Calculated properties

[r2SCAN+U+rVV10] KVBrCl4 (C2/m): hole effective mass along the b axis = 2.4 m0, effective hole mass 3° away from the [10−1] direction = 5.4 m0, effective hole mass 15° away from the [101] direction = 27 m0
[r2SCAN] Ge8NiY4 (Pmm2): L* = 76, CIE a* = 1, CIE b* = 2, C*_ab = 2
[r2SCAN+U] BiCoO6Sr2 (I4/m): formation energy per atom = -2.01 eV atom⁻¹
[r2SCAN] LaS6Sc3 (P2_1/m): mean atomic volume = 21.2 Å³/atom